Simulation summary

| compound | case | theory | remark | result |
|---|---|---|---|---|
| silver (111) surface, bare before adsorption, with 4.6 × 10¹⁴ Cl atoms/cm² adsorbed | reaction 1/2 Cl2(g) → Cl(surface), 0.86 nm² cell | rev-vdW-DF2//r2SCAN+rVV10 | r2SCAN+rVV10 missed its lab check | mean reaction energy between zero coverage and this coverage -1.68 eV; ΔEr averaged over the coverage interval starting at 3.5 nm⁻² and ending at this coverage -1.68 eV |
| RuAl (110) surface, bare before adsorption, with 12.0 × 10¹⁴ N atoms/cm² adsorbed | reaction NH3(g) → N(surface) + 3/2 H2(g), 1.00 nm² cell | rev-vdW-DF2//r2SCAN+rVV10 | r2SCAN+rVV10 missed its lab check; a rebuilt layer, which a real surface needn't reach; r2SCAN+rVV10's magnetism here may be an artefact | mean reaction energy between zero coverage and this coverage 0.35 eV |
| aluminum (110) surface, bare before adsorption, with 1.1 × 10¹⁴ Cl atoms/cm² adsorbed | reaction 1/2 Cl2(g) → Cl(surface), 0.90 nm² cell | RPBE//r2SCAN+rVV10 | r2SCAN+rVV10 missed its lab check | mean reaction energy between zero coverage and this coverage -2.17 eV |
| rearranged clean β-Si₃N₄(0001) following N → 3 F substitution at 2.0 sites/nm² | reaction N(surface) + 3 HF(g) → 3 F(surface) + NH3(g), 1.50 nm² cell | rev-vdW-DF2//r2SCAN+rVV10 | not checked against measurements; a rebuilt layer, which a real surface needn't reach; its edge-sharing tetrahedra may be unusually reactive | mean reaction energy between zero coverage and this coverage -8.42 eV; ΔEr averaged over the coverage interval starting at 1.3 nm⁻² and ending at this coverage -9.19 eV |
| OH-terminated a-InGaZnO₄ with 0.9 HCl/nm² adsorbed (rearranged structure) | reaction HCl(g) → HCl(surface, split or whole), 1.16 nm² cell | rev-vdW-DF2//r2SCAN+rVV10 | not checked against measurements; a rebuilt layer, which a real surface needn't reach; one patch of a glass that a learned potential made | mean reaction energy between zero coverage and this coverage -1.92 eV |
| α-quartz SiO₂(0001) after exchange of 1.4 O/nm² for Cl at a Cl:O ratio of 2:1, starting from the bare siloxane termination | reaction O(surface) + 2 HCl(g) → 2 Cl(surface) + H2O(g), 1.44 nm² cell | RPBE//r2SCAN+rVV10 | not checked against measurements; a rebuilt layer, which a real surface needn't reach | mean reaction energy between zero coverage and this coverage 0.31 eV; ΔEr averaged over the coverage interval starting at 0.7 nm⁻² and ending at this coverage -0.02 eV |
| hydroxylated MgO(111) surface (13.1 bridging OH per nm²) after adsorption of 1.1 HF per nm² | reaction HF(g) → HF(surface, split or whole), 0.92 nm² cell | RPBE//r2SCAN+rVV10 | not checked against measurements; a rebuilt layer, which a real surface needn't reach | mean reaction energy between zero coverage and this coverage -1.32 eV |
| initially clean AlN(101̄0) with 1.1 nm⁻² of N replaced, each by 3 F | reaction N(surface) + 3/2 F2(g) → 3 F(surface) + 1/2 N2(g), 0.93 nm² cell | r2SCAN+rVV10 | not checked against measurements | mean reaction energy between zero coverage and this coverage -14.51 eV |